Calculated properties

Compound & Symmetry & Case & Functional & Remark & Result & measured \\
\hline
cesium potassium hydride CsK₃H₄ & I4/mmm & at 4.5 GPa & r²SCAN+D3(BJ) & - & average high-frequency dielectric constant 2.930; isotropically averaged refractive index n(λ → ∞) 1.712; Δn (ne − no) -0.011 & - \\
YScLu₄Ta₂O₁₄ & C2/m & - & r²SCAN+D3(BJ) & - & average high-frequency dielectric constant 4.452; isotropically averaged refractive index n(λ → ∞) 2.110 & - \\
zinc tin oxide Zn₂Sn₃O₈ & C2/m & - & SOGGA & - & average high-frequency dielectric constant 4.335; isotropically averaged refractive index n(λ → ∞) 2.082 & - \\
sodium lithium indium phosphide NaLi₂InP₂ & P3̄m1 & - & DFT (r2SCAN) & doubtful & average high-frequency dielectric constant 10.58; isotropically averaged refractive index n(λ → ∞) 3.253 & - \\
Mg₂SiO₄ & P3̄m1 & +3% biaxial strain in the (0001) plane & AM05 & - & average high-frequency dielectric constant 2.796; isotropically averaged refractive index n(λ → ∞) 1.672; Δn (ne − no) 0.013 & unstrained Mg2SiO4 (forsterite, Pnma): size of the birefringence 0.035 (at 589 nm); unstrained Mg2SiO4 (olivine): refractive index 1.651 (at 589 nm, mean index) \\
Cs2PbCl3I & I4mm & - & DFT (PBEsol) & - & average high-frequency dielectric constant 3.494; isotropically averaged refractive index n(λ → ∞) 1.869 & - \\
sodium silver gold fluoride Na₂AgAuF₈ & Fmmm & - & DFT (PBEsol) & doubtful & average high-frequency dielectric constant 2.643; isotropically averaged refractive index n(λ → ∞) 1.626 & - \\
beryllium zinc cadmium telluride BeZnCdTe₃ & Cc & - & DFT (PBEsol) & - & average high-frequency dielectric constant 8.566; isotropically averaged refractive index n(λ → ∞) 2.927 & - \\